Computed values

r²SCAN run on orthorhombic Ca2PrMg4Ge4 (Immm, orthorhombic) finished: crystallographic density D_x = 4.08 g cm⁻³, energy above the lowest-energy combination of other phases = 34 meV per atom, electronic DOS g(E_F) = 0.24 per eV per atom
r2SCAN+rVV10 run on α-MgCl2 (R-3m) finished: crystallographic density D_x = 2.38 g cm⁻³, energy above the lowest-energy combination of other phases = -1445 meV per atom, cohesion energy = 3.71 eV atom⁻¹; vs experiment: density = 2.325 g/cm³ (chloromagnesite), cohesive energy = 246.88 kcal/mol (single crystal, atomization enthalpy at 298.15 K)
r²SCAN run on Ba2La5Cu12 (R-3m) finished: crystallographic density D_x = 6.41 g cm⁻³, cohesion energy = 3.87 eV atom⁻¹, electronic DOS g(E_F) = 0.692 per eV per atom
r2SCAN+rVV10 run on monoclinic CaYCuI6 (C2, monoclinic) finished: crystallographic density D_x = 4.28 g cm⁻³, cohesion energy = 3.45 eV atom⁻¹
r²SCAN run on β-BaCu4S3 finished: crystallographic density D_x = 5.84 g cm⁻³, cohesion energy = 4.07 eV atom⁻¹
r²SCAN run on TbNiSi2 (Cmcm) finished: crystallographic density D_x = 7.03 g cm⁻³, energy above the lowest-energy combination of other phases = -31 meV per atom, electronic DOS g(E_F) = 0.36 per eV per atom
r²SCAN run on ZrTa6B14 (P6/m) finished: crystallographic density D_x = 11.34 g cm⁻³, energy above the lowest-energy combination of other phases = 53 meV per atom, cohesion energy = 7.41 eV atom⁻¹, electronic DOS g(E_F) = 0.26 per eV per atom
PBEsol run on hexagonal NdNiAl (P-62m, hexagonal) finished: crystallographic density D_x = 6.79 g cm⁻³, electronic DOS g(E_F) = 0.75 per eV per atom
r²SCAN run on SrCa(O2)2 (C2) finished: crystallographic density D_x = 3.94 g cm⁻³, energy above the lowest-energy combination of other phases = 12 meV per atom, cohesion energy = 4.66 eV atom⁻¹
r²SCAN run on monoclinic TlTeF5 (P21/m, monoclinic) finished: crystallographic density D_x = 5.66 g cm⁻³, energy above the lowest-energy combination of other phases = -89 meV per atom, cohesion energy = 3.47 eV atom⁻¹
r²SCAN run on ScTaNi2P2 (Pmn21) finished: crystallographic density D_x = 8.52 g cm⁻³, energy above the lowest-energy combination of other phases = 44 meV per atom, cohesion energy = 5.69 eV atom⁻¹, electronic DOS g(E_F) = 0.41 per eV per atom
r²SCAN run on LaPdP (P63/mmc) finished: crystallographic density D_x = 7.24 g cm⁻³, energy above the lowest-energy combination of other phases = -82 meV per atom, cohesion energy = 5.25 eV atom⁻¹, electronic DOS g(E_F) = 0.16 per eV per atom
r²SCAN run on PbFCl-type LaSF finished: crystallographic density D_x = 5.51 g cm⁻³, energy above the lowest-energy combination of other phases = -43 meV per atom, cohesion energy = 6.05 eV atom⁻¹; vs experiment: density = 5.581 g/cm³ (tetragonal PbFCl type, X-ray density)
r²SCAN run on monoclinic TlVO3·H2O (P21, monoclinic) finished: crystallographic density D_x = 4.71 g cm⁻³, cohesion energy = 4.53 eV atom⁻¹
PBE run on Ni2Ir3Pt2Be2 (I4/mmm) finished: crystallographic density D_x = 16.36 g cm⁻³, energy above the lowest-energy combination of other phases = 91 meV per atom, cohesion energy = 5.81 eV atom⁻¹, electronic DOS g(E_F) = 0.84 per eV per atom
r²SCAN run on tetragonal Ca4LaO5 (I4/m, tetragonal) finished: crystallographic density D_x = 4.33 g cm⁻³, energy above the lowest-energy combination of other phases = 87 meV per atom, cohesion energy = 5.75 eV atom⁻¹, electronic DOS g(E_F) = 0.20 per eV per atom
r²SCAN run on triclinic CaZn26OS26 (P1, triclinic) finished: crystallographic density D_x = 4.08 g cm⁻³, energy above the lowest-energy combination of other phases = 24 meV per atom, cohesion energy = 3.26 eV atom⁻¹
PBEsol run on monoclinic W4TcP5 (Cm, monoclinic) finished: crystallographic density D_x = 11.61 g cm⁻³, electronic DOS g(E_F) = 0.36 per eV per atom
r²SCAN run on Ti2InB2 (P-6m2) finished: crystallographic density D_x = 5.98 g cm⁻³, cohesion energy = 5.63 eV atom⁻¹, electronic DOS g(E_F) = 0.266 per eV per atom
r²SCAN run on rhombohedral Ir3Se8 (R-3, rhombohedral) finished: crystallographic density D_x = 9.22 g cm⁻³, energy above the lowest-energy combination of other phases = -14 meV per atom, cohesion energy = 4.14 eV atom⁻¹, electronic DOS g(E_F) = 0.38 per eV per atom
r²SCAN run on NpOS (P4/nmm) finished: crystallographic density D_x = 9.65 g cm⁻³, energy above the lowest-energy combination of other phases = -72 meV per atom, cohesion energy = 6.23 eV atom⁻¹, electronic DOS g(E_F) = 0.05 per eV per atom; vs experiment: density = 9.71 g/cm³ (tetragonal)
r²SCAN run on triclinic RuSb2Te (P-1, triclinic) finished: crystallographic density D_x = 7.71 g cm⁻³, energy above the lowest-energy combination of other phases = -39 meV per atom, cohesion energy = 3.72 eV atom⁻¹
r²SCAN run on monoclinic Na2CO3 finished: crystallographic density D_x = 2.63 g cm⁻³, energy above the lowest-energy combination of other phases = -233 meV per atom, cohesion energy = 4.92 eV atom⁻¹; vs experiment: density = 2.533 g/cm³ (monoclinic, 293 K), cohesive energy = 2809.5 kJ/mol (enthalpy of atomisation at 298.15 K)
r²SCAN run on La3Ni4B4C3 (I4/mmm) finished: crystallographic density D_x = 6.72 g cm⁻³, energy above the lowest-energy combination of other phases = 41 meV per atom, cohesion energy = 6.00 eV atom⁻¹, electronic DOS g(E_F) = 0.34 per eV per atom